Q: What does MS2 give for a free-standing 2D crystal of PbSnO₂ (uniaxial strain εyy = +1%, y in-plane and ⊥ shortest lattice vector)?
A: The ionization energy is 4.81 eV.

Task: estimate the GGA-PBE result for Ba₂SrSn₃O₉ in #65 (remark: doubtful: it includes the strain energy of another functional's geometry).
Answer: formation energy -2.05 eV/atom

Q: What does Stillinger-Weber (force field) give for HgZn₃Te₄ in #156 (-1.5% (11-20) biaxial strain)?
A: The energy relative to the unstrained cell is 3.273 meV/atom and the mean in-plane stress, positive in tension is -1.202 GPa.

Q: What does GGA-PBE give for Bi₂RuFeO₆ in #25 (remark: doubtful)?
A: The density of states within about 0.2 eV of the Fermi level is 0.373 states/eV per atom, the spin polarisation near the Fermi level is -66.55 % and the largest spin moment on one atom is 3.565 μB.

Experimentally, Ga0.5In0.5Sb (alloy, F-43m) has a band gap of 0.34 eV.
Task: estimate the r²SCAN result for InGaSb₂ in #31 (remark: doubtful: the gap is so narrow that the bands may be crossed or inverted).
Answer: computed band gap 0.09 eV

Task: estimate the PET-OMat-S (machine-learned potential) result for MnPdNiIn in #216.
Answer: lowest optical phonon at the zone centre (negative if imaginary) 116.7 cm⁻¹

Task: estimate the DFT-LDA result for WMo₃S₆Se₂ in #8 (6 GPa) (remark: doubtful).
Answer: mean electron effective mass 0.44 m_e

Task: estimate the SevenNet-l3i5 (machine-learned potential) result for MoFeB2 in Pmc21 (-1% biaxial strain in the (100) plane).
Answer: energy relative to the unstrained cell 2.509 meV/atom and mean in-plane stress, positive in tension -4.303 GPa

Q: What does r²SCAN give for AuAlTe₂ in #164?
A: The volume is 24.5 Å³/atom.

Q: What does GGA-PBEsol give for ZnHgSTe in Pmm2 (+1.5% shear strain between [100] and [001]) (remark: without LO-TO splitting)?
A: The highest zone-center phonon frequency is 242 cm-1.

Q: What does GFN1-xTB (tight binding) give for bismuth monoselenide (BiSe) in #194?
A: The elastic Debye temperature is 231.9 K.

Task: estimate the revTPSS result for NaYF4 in R-3m (+1% uniaxial strain along [0001]).
Answer: computed band gap 7.07 eV

Q: What does GGA-PBE give for titanium orthosilicate (TiSiO₄) in #65 (-2.25% (010) biaxial strain)?
A: The computed band gap is 1.11 eV.

Q: What does GFN1-xTB (tight binding) give for GeSi₅C₆ in #156 (with the lattice vectors of PbSi₅C₆)?
A: The hole mass (harmonic mean over directions) is 0.871 m_e.

Q: What does GGA-PBE give for BaNiOSe in #63 ([100] axis strained uniaxially by +0.5%)?
A: The volume is 20.6 Å³/atom.

Q: What does GGA-PBEsol give for Pb₂RuNbO₆ in #123 (remark: doubtful: it includes the strain energy of another functional's geometry)?
A: The formation energy is -1.68 eV/atom.

Q: What does r2SCAN+rVV10 give for Pd3Au3Sn2 in Amm2 (remark: doubtful: it includes the strain energy of another functional's geometry)?
A: The formation energy is -0.25 eV/atom.

Task: estimate the GGA-PBE result for CoCuSbAs in #156.
Answer: density of states within about 0.2 eV of the Fermi level 0.734 states/eV per atom and mean Fermi velocity 4.072 10⁵ m/s

Q: What does PET-OMat-S+D3(BJ) (machine-learned potential) give for MgZnBi₄O₁₂ in #6 (-0.8% (001) biaxial strain)?
A: The volume is 13.5 Å³/atom.

Q: What does GGA-PBE give for LaMoGe3 in P63/mmc?
A: The lowest optical phonon at the zone centre (negative if imaginary) is 59.38 cm⁻¹.

Q: What does RPBE give for BaAl₄ in #139 (+4.5% (001) biaxial strain)?
A: The volume is 25.4 Å³/atom.

Task: estimate the GGA-PBEsol result for RuNi in #123 ([100] axis strained uniaxially by +3%).
Answer: volume 12.0 Å³/atom

Q: What does DFT-LDA give for Mo₆SbS₈ in #148 (+4.5% (0001) biaxial strain)?
A: The density of states within about 0.4 eV of the Fermi level is 0.501 states/eV per atom, the energy relative to the unstrained cell is 31.45 meV/atom and the mean in-plane stress, positive in tension is 5.729 GPa.

Task: estimate the PBE+U result for LiBaMn₂F₁₁ in #140.
Answer: volume 14.8 Å³/atom